Relaxed structures from a DFT study of the step RuCp2 → Ru(C5H5)* + C5H5* on bare Ta(110)

They can include metastable forms, forms that only their symmetry keeps from distorting, and reference structures, such as a clean host or a free molecule. Many lattices were held, and may come from another functional. Learned potentials proposed many of the starting structures, and made any amorphous part.

A slab (10 C, 10 H, 1 Ru and 64 Ta atoms), relaxed in r2SCAN+rVV10 with the first 32 atoms held:
85
Lattice="11.4097 0 0 -3.8032 10.7572 0 0 0 21" pbc="T T F"
Ta 0.951 1.345 4.75
Ta 3.803 1.345 4.75
Ta 6.656 1.345 4.75
Ta 9.508 1.345 4.75
Ta 0 4.034 4.75
Ta 2.852 4.034 4.75
Ta 5.705 4.034 4.75
Ta 8.557 4.034 4.75
Ta -0.951 6.723 4.75
Ta 1.902 6.723 4.75
Ta 4.754 6.723 4.75
Ta 7.606 6.723 4.75
Ta -1.902 9.412 4.75
Ta 0.951 9.412 4.75
Ta 3.803 9.412 4.75
Ta 6.656 9.412 4.75
Ta 0 0 7.079
Ta 2.852 0 7.079
Ta 5.705 0 7.079
Ta 8.557 0 7.079
Ta -0.951 2.689 7.079
Ta 1.902 2.689 7.079
Ta 4.754 2.689 7.079
Ta 7.606 2.689 7.079
Ta -1.902 5.379 7.079
Ta 0.951 5.379 7.079
Ta 3.803 5.379 7.079
Ta 6.656 5.379 7.079
Ta -2.852 8.068 7.079
Ta 0 8.068 7.079
Ta 2.852 8.068 7.079
Ta 5.705 8.068 7.079
Ta 4.761 6.744 9.334
Ta 0.953 9.412 9.346
Ta 0.956 1.331 9.372
Ta 3.802 1.346 9.423
Ta 9.508 1.343 9.376
Ta 6.659 1.363 9.36
Ta 0.011 4.034 9.414
Ta 2.853 4.037 9.436
Ta 5.699 4.042 9.392
Ta 8.558 4.029 9.38
Ta -0.949 6.706 9.352
Ta 1.92 6.725 9.407
Ta 7.606 6.719 9.374
Ta -1.893 9.408 9.38
Ta 3.804 9.415 9.379
Ta 6.659 9.416 9.372
Ta 0.011 0.064 11.59
Ta 5.786 0.087 11.602
Ta 7.601 2.657 11.605
Ta 10.385 2.713 11.579
Ta 6.744 5.348 11.595
Ta -1.909 5.434 11.576
Ta -0.059 7.983 11.585
Ta 5.723 8.009 11.597
Ta 8.489 8.115 11.585
Ta 4.841 10.705 11.598
Ta 4.7 2.805 11.746
Ta 1.068 5.315 11.738
Ta 3.884 5.465 11.67
Ta 2.856 8.174 11.724
Ta -0.917 10.67 11.698
Ta 1.828 2.613 11.776
Ru 0.984 9.424 13.333
C 3.871 4.166 13.581
C 2.618 5.046 13.575
C 3.377 2.745 13.693
C 1.448 4.091 13.706
C 1.958 2.759 13.996
H 4.011 1.979 14.148
H 0.53 4.413 14.203
H 4.636 4.463 14.3
H 2.641 5.876 14.286
H 1.441 2.027 14.601
H -1.34 8.403 15.146
C -0.343 8.809 15.238
H 3.09 0.249 15.33
H 0.93 6.984 15.288
C 0.859 8.062 15.303
C -0.006 10.189 15.306
C 1.947 8.973 15.407
C 1.411 10.294 15.427
H 5.785 0.45 15.526
H 2.993 8.714 15.494

A slab (10 C, 10 H, 1 Ru and 64 Ta atoms), relaxed in rev-vdW-DF2 with the first 32 atoms held:
85
Lattice="11.4097 0 0 -3.8032 10.7572 0 0 0 21" pbc="T T F"
Ta 0.951 1.345 4.75
Ta 3.803 1.345 4.75
Ta 6.656 1.345 4.75
Ta 9.508 1.345 4.75
Ta 0 4.034 4.75
Ta 2.852 4.034 4.75
Ta 5.705 4.034 4.75
Ta 8.557 4.034 4.75
Ta -0.951 6.723 4.75
Ta 1.902 6.723 4.75
Ta 4.754 6.723 4.75
Ta 7.606 6.723 4.75
Ta -1.902 9.412 4.75
Ta 0.951 9.412 4.75
Ta 3.803 9.412 4.75
Ta 6.656 9.412 4.75
Ta 0 0 7.079
Ta 2.852 0 7.079
Ta 5.705 0 7.079
Ta 8.557 0 7.079
Ta -0.951 2.689 7.079
Ta 1.902 2.689 7.079
Ta 4.754 2.689 7.079
Ta 7.606 2.689 7.079
Ta -1.902 5.379 7.079
Ta 0.951 5.379 7.079
Ta 3.803 5.379 7.079
Ta 6.656 5.379 7.079
Ta -2.852 8.068 7.079
Ta 0 8.068 7.079
Ta 2.852 8.068 7.079
Ta 5.705 8.068 7.079
Ta 4.758 6.743 9.346
Ta 0.958 1.334 9.388
Ta 3.797 1.348 9.433
Ta 9.508 1.345 9.387
Ta 6.653 1.362 9.378
Ta 0.012 4.034 9.425
Ta 2.855 4.037 9.437
Ta 5.697 4.042 9.402
Ta 8.557 4.03 9.388
Ta -0.945 6.707 9.372
Ta 1.92 6.722 9.416
Ta 7.606 6.719 9.384
Ta -1.893 9.411 9.393
Ta 0.951 9.411 9.361
Ta 3.802 9.413 9.391
Ta 6.658 9.415 9.378
Ta 0.012 0.054 11.608
Ta 5.769 0.078 11.626
Ta 7.595 2.664 11.622
Ta 10.39 2.713 11.597
Ta -1.904 5.423 11.599
Ta 6.733 5.355 11.612
Ta -0.051 7.992 11.612
Ta 5.717 8.019 11.613
Ta 8.494 8.108 11.604
Ta 4.831 10.71 11.613
Ta 3.871 5.459 11.686
Ta 2.845 8.165 11.734
Ta -0.914 10.681 11.717
Ta 1.835 2.623 11.79
Ta 4.701 2.802 11.765
Ta 1.059 5.322 11.759
Ru 0.977 9.428 13.389
C 3.872 4.162 13.612
C 2.615 5.045 13.607
C 3.377 2.739 13.725
C 1.442 4.09 13.739
C 1.951 2.753 14.024
H 4.012 1.965 14.182
H 0.515 4.412 14.239
H 4.648 4.463 14.33
H 2.641 5.884 14.319
H 1.43 2.011 14.629
H -1.326 8.371 15.206
H 0.977 6.973 15.335
C -0.326 8.792 15.294
H 3.075 0.24 15.396
C 0.891 8.058 15.353
C -0.006 10.182 15.365
H 3.028 8.739 15.537
C 1.971 8.987 15.456
C 1.417 10.306 15.48
H 5.783 0.475 15.581

A slab (10 C, 10 H, 1 Ru and 64 Ta atoms), relaxed in PBEsol with the first 32 atoms held:
85
Lattice="11.4097 0 0 -3.8032 10.7572 0 0 0 21" pbc="T T F"
Ta 0.951 1.345 4.75
Ta 3.803 1.345 4.75
Ta 6.656 1.345 4.75
Ta 9.508 1.345 4.75
Ta 0 4.034 4.75
Ta 2.852 4.034 4.75
Ta 5.705 4.034 4.75
Ta 8.557 4.034 4.75
Ta -0.951 6.723 4.75
Ta 1.902 6.723 4.75
Ta 4.754 6.723 4.75
Ta 7.606 6.723 4.75
Ta -1.902 9.412 4.75
Ta 0.951 9.412 4.75
Ta 3.803 9.412 4.75
Ta 6.656 9.412 4.75
Ta 0 0 7.079
Ta 2.852 0 7.079
Ta 5.705 0 7.079
Ta 8.557 0 7.079
Ta -0.951 2.689 7.079
Ta 1.902 2.689 7.079
Ta 4.754 2.689 7.079
Ta 7.606 2.689 7.079
Ta -1.902 5.379 7.079
Ta 0.951 5.379 7.079
Ta 3.803 5.379 7.079
Ta 6.656 5.379 7.079
Ta -2.852 8.068 7.079
Ta 0 8.068 7.079
Ta 2.852 8.068 7.079
Ta 5.705 8.068 7.079
Ta -0.945 6.711 9.349
Ta 4.756 6.743 9.32
Ta 0.952 9.411 9.335
Ta 0.958 1.331 9.361
Ta 3.797 1.347 9.405
Ta 9.509 1.346 9.36
Ta 6.654 1.359 9.357
Ta 0.011 4.034 9.399
Ta 2.855 4.037 9.407
Ta 5.697 4.042 9.376
Ta 8.557 4.03 9.358
Ta 1.92 6.723 9.39
Ta 7.606 6.72 9.357
Ta -1.892 9.412 9.367
Ta 3.802 9.411 9.364
Ta 6.657 9.413 9.351
Ta 0.008 0.048 11.544
Ta 10.395 2.712 11.537
Ta -1.913 5.421 11.534
Ta 6.729 5.357 11.55
Ta 8.494 8.109 11.541
Ta 4.831 10.712 11.547
Ta 5.768 0.071 11.57
Ta 7.601 2.67 11.556
Ta 3.869 5.453 11.627
Ta -0.048 8 11.557
Ta 5.718 8.021 11.55
Ta 1.842 2.628 11.716
Ta 4.699 2.8 11.707
Ta 1.058 5.318 11.703
Ta 2.841 8.16 11.674
Ta -0.91 10.683 11.659
Ru 0.98 9.426 13.325
C 3.862 4.147 13.526
C 2.609 5.026 13.521
C 3.366 2.725 13.623
C 1.438 4.072 13.639
C 1.942 2.733 13.929
H 4.004 1.941 14.069
H 0.506 4.395 14.133
H 2.632 5.86 14.242
H 4.631 4.444 14.255
H 1.426 1.999 14.551
H -1.286 8.387 15.14
H 1.024 6.995 15.248
C -0.284 8.812 15.212
H 3.112 0.26 15.305
C 0.934 8.082 15.26
C 2.011 9.014 15.343
C 0.033 10.202 15.269
H 3.072 8.769 15.412
C 1.455 10.329 15.366
H 5.821 0.502 15.454
